When MgHg (Pm-3m) is calculated with DFT-r2SCAN, the net magnetization is 0.00 μ_B/atom.